ferroelectric orthorhombic HfO2, substitutional scandium impurity at the hafnium site, charge 0, spin 1/2, about C1 symmetry, nucleus: O with 3 Hf at 2.04 to 2.16 Å, 2.74 Å from the atom with the most spin
functional: HSE06
remark: a lower, rearranged state exists; the electron may be partly the host's own
a_iso(¹⁷O): -5.29 MHz
anisotropic ¹⁷O hyperfine coupling constant b (A∥ = a + 2b): -4.77 MHz
eQV_zz/h at the ¹⁷O nucleus: 2.38 MHz
asymmetry parameter η: 0.68
integrated spin magnetization in the atom's Voronoi volume: 0.025 electrons
s-orbital spin population in the atom's PAW sphere: 0.001 electrons

α-Al2O3 (space group R-3c, No. 167), platinum interstitial defect, charge -1, spin 1/2, about C1 symmetry, nucleus: O with 3 Al at 1.81 to 1.94 Å and 1 Pt at 2.23 Å, 2.23 Å from the atom with the most spin
functional: r2SCAN on HSE06 geometries
remark: this charge is never the stable one; in a test radical the isotropic part was over 25% off the all-electron value
a_iso(¹⁷O): -105 MHz
anisotropic ¹⁷O hyperfine coupling constant b (A∥ = a + 2b): -24.1 MHz

monoclinic ZrO2 (space group P21/c, No. 14), fluorine-calcium pair (F(O)–Ca(Zr)), charge 0, spin 1/2, on the O site with 3 Zr at a mean 2.09 Å, about C1 symmetry, nucleus: O with 1 O at 2.13 Å and 4 Zr at 2.22 to 2.35 Å, 2.13 Å from the atom with the most spin
functional: HSE06
remark: this charge is never the stable one
a_iso(¹⁷O): -68.3 MHz
anisotropic ¹⁷O hyperfine coupling constant b (A∥ = a + 2b): -58.4 MHz
eQV_zz/h at the ¹⁷O nucleus: -5.71 MHz
asymmetry parameter η: 0.03
integrated spin magnetization in the atom's Voronoi volume: 0.358 electrons
s-orbital spin population in the atom's PAW sphere: 0.011 electrons